[rev-vdW-DF2] hydroxylated α-Al2O3(1-102), with 4.1 terminal OH and 4.1 bridging OH per nm², ordered monolayer of the silanetriol C4H12O3Si (O-H* + R-Si(OH)3 → O-Si(OH)2R* + H2O, R = butyl), 4.11 molecules per nm², 1 per cell (remark: this kind of calculation missed its lab check; such changes were mostly too negative; the silanes aren't cross-linked): change in work function on coating (the step in the vacuum level, with no band bending) = -0.02 eV